Simulation summary

DFT (PBEsol) predicts that Rb2PdAgF6 (Fm-3m) has an E$_{form}$ of -1.88 eV/atom.

PBE+U gives SrCo2P2O8 (P-1) a volume of 14.1 Å3/atom.